compound & symmetry & case & functional & remark & result \\
\hline
La2Ir4GeSi3 & P-4m2 & -2.4% biaxial strain in the (001) plane & LAK & doubtful & electronic density of states near the Fermi level (within about 0.2 eV) 0.530 states/eV per atom \\
InAlBAs3 & P3m1, no. 156 & ordered P3m1 structure with 33% unlike-atom pairs & r2SCAN & - & lattice constant a 3.907 Å; unit-cell edge length c 9.811 Å; ρ$_{calc}$ 4.833 g/cm³; avg. NN distance r$_{NN}$ 2.311 Å \\